Computed values

| formula | space group | case | theory | remark | result |
|---|---|---|---|---|---|
| C1 Fe1 N2(11$\bar{2}$0) slab | P6$_3$/mmc | 7.6 Å film | DFT-PBEsol | not the ground state | density of electronic states g(E) within roughly 0.2 eV on either side of the Fermi level 0.531 states/eV per atom; spin polarization ratio near the Fermi energy -42.61 %; largest atomic spin magnetic moment 3.238 μB |
| Au6 Mg1 | P4/mmm | - | DFT-HSE06 | - | density of electronic states g(E) within roughly 0.4 eV on either side of the Fermi level 0.238 states/eV per atom |
| Hf4SiN3 | P63/mmc | neutral He interstitial, 64-atom cell, from the pure elements | SCAN | doubtful: it includes the strain energy of another functional's geometry | ΔE$_f$ 2.98 eV |
| Be1 Ge2 N4 Zn1 | Ama2 | - | DFT-HSE06 | - | electron band mass 0.25 mₑ |
| Ge4 Pt1 Sr2 Zn3 | P$\bar{4}$m2 | Ge$_\text{Zn}^{0}$ defect (5-fold site), 30-atom cell, from the pure elements | SevenNet-0 (machine-learned potential) | - | ΔE$_f$ 0.24 eV |
| BaHAt | P4/nmm | - | r2SCAN+SOC | doubtful: it includes the strain energy of another functional's geometry | enthalpy of formation -1.24 eV/atom |
| Pd3 Ti5 | P4/mmm | - | N12 | doubtful: it includes the strain energy of another functional's geometry | enthalpy of formation -0.40 eV/atom |
| Ga1 N1 O1 Zn1(010) slab | Pmc2$_1$ | 16.7 Å film | HSE12s | - | computed VBM–CBM gap 2.52 eV |
| C1 Si6 Sn3(010) slab | Imm2 | 3.9 Å film | DFT-r2SCAN | - | surface energy σ 0.85 J m-2 |
| Mn1 Sn1 Te4 Tl2 | I$\bar{4}$2m | Te$_\text{Sn}^{0}$ defect, 32-atom cell | PBEsol+DMFT | not the ground state | highest long-lived on-site d-electron moment in the paramagnetic (PM) phase 4.795 μB; maximum short-time (τ = 0) d-shell moment 4.817 μB |
| Ge2 Rh2 U1(100) slab | P4/nmm | 8.3 Å film | rev-vdW-DF2 | not the ground state; doubtful: it includes the strain energy of another functional's geometry | surface energy σ 1.43 J m-2 |
| LaSO | Cmce | (110) surface, 8.0 Å film | DFT-PBEsol | - | electron affinity (EA) 1.72 eV |